2D heterostructure MoSeS/WSTe by HSE06 with r²SCAN's spin-orbit shift (remark: unreliable, as it has next to no gap) -> calculated lower sheet's gap 1.65 eV, calculated upper sheet's gap 1.94 eV
R3m InSe(0001) on R-3m RbHoSe2(0001) by r²SCAN+rVV10 -> work of separation 0.296 J/m², shortest distance across 3.63 Å, interface dipole 2.77 eV